Simulation summary

When an atomically thin sheet of BiVC2 in No. 156 (2-layer) is calculated with PBE+D3(BJ) (remark: doubtful), the workfunction is 4.29 eV.
We ran DFT-PBEsol on the Co3Fe (111) surface in No. 221 (8.0 Å thick layer) and found that its workfunction is 5.20 eV.